DFT results

According to optB86b-vdW, a nanosheet of SnZnTe2 (#186) (3-layer) (remark: doubtful) has an IP of 5.71 eV.

At the r2SCAN+SOC level, the neutral Hf vacancy in Ca2HfIr3 (#194) (36 atoms per supercell) shows a mean density of states in a window of roughly ±0.4 eV centred on E_F of 0.645 states/eV per atom.